Computed values

According to r2SCAN, Mg2NiPdGa4 (Amm2) has a mean Bader charge (Mg) of 1.60 e, a mean Bader charge (Ni) of -1.08 e, a mean Bader charge (Pd) of -1.49 e and a mean Bader charge (Ga) of -0.16 e.

According to r2SCAN+U, Na2MnCl4 (Pbam) has a mean Bader charge (Na) of 0.89 e, a mean Bader charge (Mn) of 1.46 e and a mean Bader charge (Cl) of -0.81 e.

At the r2SCAN level, Y2CoRuSi2 (P-4m2) shows a mean Bader charge (Y) of 1.55 e, a mean Bader charge (Co) of -0.51 e, a mean Bader charge (Ru) of -1.31 e and a mean Bader charge (Si) of -0.64 e.

According to r2SCAN+rVV10, zinc indium telluride (ZnIn2Te4) (P-42m) has a mean Bader charge (Zn) of 0.57 e, a mean Bader charge (In) of 0.81 e and a mean Bader charge (Te) of -0.55 e.

At the r2SCAN+rVV10 level, C14H8BrFe2NO6S2 (P-1) shows a mean Bader charge (Br) of -0.09 e.

According to r2SCAN+U, Ag3MnF8 (R-3) has a mean Bader charge (Ag) of 1.03 e, a mean Bader charge (Mn) of 2.24 e and a mean Bader charge (F) of -0.66 e.

At the r2SCAN level, Au2GaBi (Pmmn) shows a mean Bader charge (Au) of -0.57 e, a mean Bader charge (Ga) of 0.71 e and a mean Bader charge (Bi) of 0.44 e.

At the r2SCAN level, Na4PbS4 (P-421c) shows a mean Bader charge (Na) of 0.86 e, a mean Bader charge (Pb) of 1.19 e and a mean Bader charge (S) of -1.15 e.

At the r2SCAN+rVV10 level, Tl2AgBiBr6 (P21/c) shows a mean Bader charge (Tl) of 0.71 e, a mean Bader charge (Ag) of 0.56 e, a mean Bader charge (Bi) of 1.49 e and a mean Bader charge (Br) of -0.58 e.

At the r2SCAN+rVV10 level, C14H13NO (Pc) shows a mean Bader charge (C) of 0.03 e, a mean Bader charge (H) of 0.16 e, a mean Bader charge (O) of -1.23 e and a mean Bader charge (N) of -1.23 e.

According to r2SCAN+rVV10, NaAgMnTe3 (P21/m) has a mean Bader charge (Na) of 0.86 e, a mean Bader charge (Ag) of 0.03 e, a mean Bader charge (Mn) of 0.92 e and a mean Bader charge (Te) of -0.60 e.

According to r2SCAN, Ca2Ni4InSi3 (P-4m2) has a mean Bader charge (Ca) of 1.39 e, a mean Bader charge (Ni) of -0.63 e, a mean Bader charge (In) of 0.20 e and a mean Bader charge (Si) of -0.15 e.

According to r2SCAN+U, Ba2CaCr2O6 (I4/mmm) has a mean Bader charge (Ba) of 1.52 e, a mean Bader charge (Ca) of 1.59 e, a mean Bader charge (Cr) of 1.76 e and a mean Bader charge (O) of -1.36 e.

According to r2SCAN, Yb (P63/mmc) has a mean Bader charge (Yb) of 0.00 e.

According to r2SCAN, Ce2Mn3Cu9P7 (P-6) has a mean Bader charge (Ce) of 1.55 e, a mean Bader charge (Mn) of 0.99 e, a mean Bader charge (Cu) of 0.18 e and a mean Bader charge (P) of -1.10 e.

According to r2SCAN+rVV10, Ba2RuPtP (P4/nmm) has a mean Bader charge (Ba) of 1.19 e, a mean Bader charge (Ru) of -0.16 e, a mean Bader charge (Pt) of -1.47 e and a mean Bader charge (P) of -0.75 e.